DFT results

Formula & Symmetry & Case & Theory & Instantaneous local moment along one axis by DMFT on the frontier bands [μB] \\
\hline
orthorhombic TiAcO3 & Pnma & bands: r2scan, kelvin: 600 & r2SCAN+DMFT on the frontier bands at 600 K & 1 \\
Li2RhO3 & C2/m & bands: r2scan, kelvin: 600 & r2SCAN+DMFT on the frontier bands at 600 K & 1 \\
tetragonal V2Ba3O7 & I4/mmm & bands: pbesol, kelvin: 600 & PBEsol+DMFT on the frontier bands at 600 K & 1.01 \\
bilayer Ruddlesden-Popper Mo2Sr3O7 & - & - & r2SCAN+DMFT on the frontier bands at 600 K & 1.56 \\
pyrochlore V2Lu2O7 & - & bands: r2scan, kelvin: 600 & r2SCAN+DMFT on the frontier bands at 600 K & 1 \\
cubic perovskite strontium chromite & Pm-3m & bands: r2scan, kelvin: 600 & r2SCAN+DMFT on the frontier bands at 600 K & 1.95 \\
orthorhombic Nb4RuBa3LiO15 & Pmc21 & u: 2.8, bands: r2scan, kelvin: 600 & r2SCAN+DMFT on the frontier bands at 600 K with U = 2.8 eV & 1 \\
AcVO3 & Imma & bands: r2scan, kelvin: 600 & r2SCAN+DMFT on the frontier bands at 600 K & 1.98 \\